Computed values

crystal & space group & system & method & remark & surface energy [J m-2] \\
\hline
TiLiSi$_2$O$_6$(001) slab & C2/c & 9.9 Å film & r2SCAN+D3(BJ) & - & 1.90 \\
Fe$_9$Ge(010) slab & C2/m & 4.0 Å film & r2SCAN meta-GGA & - & 2.28 \\
TiNb2Mo3 & Amm2 & (010) surface, 9.1 Å film & r2SCAN+D3(BJ) & - & 2.99 \\
In$_2$Sc$_3$Mg(110) slab & P4/mmm & 5.0 Å film & SCAN+rVV10 & doubtful: it includes the strain energy of another functional's geometry & 1.26 \\
InCuRhZr(110) slab & F-43m & 9.1 Å film & HSE06 hybrid DFT & doubtful: it includes the strain energy of another functional's geometry & 1.55 \\
AlAg$_2$(010) slab & Cm & 8.7 Å film & EAM (force field) & - & 1.11 \\
NiCo$_5$Fe$_6$(10-10) slab & P-3m1 & 10.3 Å film & EAM (force field) & - & 1.98 \\
Ag$_7$Au$_3$(110) slab & C2/m & 7.8 Å film & r2SCAN+SOC & doubtful: it includes the strain energy of another functional's geometry & 1.11 \\
AlInScY(110) slab & F-43m & 7.5 Å film & DFT (PBEsol) & - & 1.20 \\
Al$_2$Cu$_3$NiHf$_2$(11-20) slab & P3m1 & 10.4 Å film & HSE06 hybrid DFT & doubtful: it includes the strain energy of another functional's geometry & 2.07 \\
PuSb2 & Cmce & (110) surface, 4.3 Å film & PET-OMat-S (machine-learned potential) & - & 0.49 \\
CoPdNi4 & P3m1 & (11-20) surface, 3.8 Å film & r2SCAN meta-GGA & doubtful: it includes the strain energy of another functional's geometry & 2.12 \\
Ir$_3$Ta(0001) slab & R-3m & 4.5 Å film & r2SCAN meta-GGA & - & 2.74 \\
AuPt$_5$Ca$_6$(001) slab & Immm & 22.0 Å film & DFT (PBEsol) & - & 0.88 \\
SrCu2Si2 & I4/mmm & (100) surface, 6.2 Å film & DFT (PBEsol) & - & 1.26 \\
Co$_3$Si$_2$(0001) slab & P-3m1 & 9.3 Å film & DFT-LDA & doubtful: it includes the strain energy of another functional's geometry & 2.57 \\